## AsFBr₂ (space group No. 8)
r2SCAN+D3(BJ) results
remark: without LO-TO splitting
highest zone-center phonon: 576 cm-1

## Al₂Ga₂N₃As (space group No. 156)
DFT-PBEsol results
volume: 13.4 Å³/atom

## FeZr2Ga2 (space group P4/mbm)
PET-OMat-S (machine-learned potential) results
elastic constant C11: 93.24 GPa
elastic constant C12: 136.9 GPa
elastic constant C13: 100.6 GPa
elastic constant C33: 185.0 GPa
elastic constant C44: 110.7 GPa

## K₂BaPtO₄ (space group No. 119), +1% biaxial strain in the (001) plane
DFT-r2SCAN results
lattice constant a: 6.363 Å
lattice constant c: 6.950 Å
density: 5.601 g/cm³
mean distance to the nearest neighbour: 2.245 Å
shortest distance from K to its first shell of neighbours: 2.565 Å
longest distance from K to its first shell of neighbours: 2.860 Å